Within LDA, the (0001) surface of hexagonal Mn3Pt in P6_3/mmc, No. 194 (7.9 Å slab) (remark: doubtful) is found to have a density of states at the Fermi level of 0.506 states/eV per atom.
LaB5C in P4mm was studied in r²SCAN+SOC, where its density of states at the Fermi level equals 0.197 states/eV per atom.